Computed values

Ia-3 phase of In2O3 in which sulfur substitutes for 4.17% of the oxygen atoms (1.9×10²¹ dopants per cm³), periodic array of neutral dopants, at the undoped r2SCAN lattice, no spin-orbit coupling / LAK on r2SCAN geometries (remark: not checked against measurements) / calculated mean energy of the impurity band in the gap (above the valence band edge): 0.25 eV / calculated bottom of the impurity band in the gap (above the valence band edge): 0.10 eV / calculated top of the impurity band in the gap (above the valence band edge): 0.42 eV / filling of the impurity band in the gap: 100 % / share on S of the impurity band in the gap: 23 % / share on S's neighbors of the impurity band in the gap: 7 %